Simulation summary

NbHfBN (space group R3m)
functional: HSE12
theoretical band gap: 0.00 eV

HfNbSi (space group Ima2), on the lattice of HfWSi
functional: HSE
theoretical band gap: 0.00 eV

Cd2Ge (space group Fm-3m)
functional: GGA-PBEsol
theoretical band gap: 0.00 eV

Ce2O2S (space group P-3m1)
functional: HSE
remark: doubtful
theoretical band gap: 2.33 eV

NaSe (space group C2/m), on the lattice of NaS
functional: rMGGAC
theoretical band gap: 1.42 eV

ZnAsS3 (space group C2/m)
functional: r2SCAN+D3(BJ)
theoretical band gap: 1.90 eV

Zn2ZrHf3N2 (space group Cm)
functional: HSE
theoretical band gap: 0.00 eV

WRb3O3F3 (space group R3), +1.5% shear strain between [1-100] and [11-20]
functional: HSE
theoretical band gap: 6.16 eV